Simulation summary

1. F-terminated m-HfO<sub>2</sub>(-111) (18.3 F nm⁻²), S atom (bonded to H and C, and to Hf of the surface) of intact adsorbed BuSH, 0.76 nm⁻² coverage: r2SCAN ΔSCF on r2SCAN+rVV10 geometries (remark: its lab check passed, but had no case like this; the surface is metastable, as it has a lower form; a bond of the surface opens) E<sub>B</sub>(S 2p3/2) (adsorbate-free surface E<sub>vac</sub> = 0, calibrated to one experimental line) 169.72 eV
2. clean α-Al<sub>2</sub>O<sub>3</sub>(1-102), S atom (in SH; bonded to H, and to Al of the surface; accepting an H bond from O) of reacted H2S (split into SH (on Al) and H (on O)), 0.82 nm⁻² coverage: r2SCAN ΔSCF on r2SCAN+rVV10 geometries (remark: its lab check passed, but had no case like this; other products may be lower) E<sub>B</sub>(S 2p3/2) (adsorbate-free surface E<sub>vac</sub> = 0, calibrated to one experimental line) 167.04 eV
3. hydroxylated monoclinic ZrO<sub>2</sub>(-111) surface (4.5 bridging OH/nm²), S atom (in OS; bonded to O, and to 2 O of the surface) of reacted SOCl2 (split into OS (on O and Zr), HCl (with H from the slab, on Zr) and Cl (on Zr)), 0.75 nm⁻² coverage: PBEsol ΔSCF on r2SCAN+rVV10 geometries (remark: its lab check passed, but had no case like this; other products may be lower) E<sub>B</sub>(S 2p3/2) (adsorbate-free surface E<sub>vac</sub> = 0, calibrated to one experimental line) 171.91 eV
4. HfO<sub>2</sub>/SiO<sub>2</sub> on strained Si<sub>0.75</sub>Ge<sub>0.25</sub>(001) lattice-matched in plane to Si, added S atom (bonded to 1 Si at 1.99 Å; 1.6 Å into the amorphous SiO2 from the Si0.75Ge0.25/SiO2 interface at the channel's lower face) at a Si dangling bond (backed by two Ge and one O) with added S (charge 0; spin moment 1 μB; 0.8 Å into the amorphous SiO2 from the Si0.75Ge0.25/SiO2 interface at the channel's lower face) in a stack: r2SCAN ΔSCF on HSE06 geometries (remark: atoms' shifts narrowly missed their lab check; one small model of the interface; the alloy is an ordered stand-in; the mean of any spin-split line; includes a move of the unpaired electrons, which photoemission may not show) S 2p3/2 core-level energy below the Si<sub>0.75</sub>Ge<sub>0.25</sub> valence band maximum, with one-point calibration to experiment 159.76 eV